Within DFT (PBEsol), tetragonal FePd₂ in #139 is found to have a plasma energy (carriers by spin, majority) of 5.1 eV, a states at Fermi level (carriers by spin, majority) of 0.13 per eV per atom, an electron phonon coupling lambda (carriers by spin, majority) of 0.063, a transport electron phonon coupling (carriers by spin, majority) of 0.057, a plasma energy (carriers by spin, minority) of 3.9 eV and a states at Fermi level (carriers by spin, minority) of 0.53 per eV per atom.
tetragonal Ta₂Te in #129 was studied in r2SCAN meta-GGA, where its plasma energy equals 2.2 eV, its root mean square Fermi speed equals 0.21 ×10⁶ m/s, its states of both spins at Fermi level equals 0.99 per eV per atom, its electron phonon coupling lambda equals 1.31, its transport electron phonon coupling equals 1.27 and its phonon energy below which half of the transport coupling lies equals 11 meV.
Within r2SCAN meta-GGA, CaCd2 in P63/mmc is found to have a plasma energy of 4.3 eV, a root mean square Fermi speed of 0.66 ×10⁶ m/s, a coupling weighted logarithmic mean phonon energy of 11 meV, a coupling weighted root mean square phonon energy of 12 meV, a lambda times mean square phonon energy of 44 meV² and a phonon energy below which half of lambda lies of 10 meV.
Within PBEsol+SOC, HfZnGaAl in Pmmm is found to have a plasma energy (a) of 6.1 eV, a plasma energy (b) of 5.7 eV and a plasma energy (c) of 5.8 eV.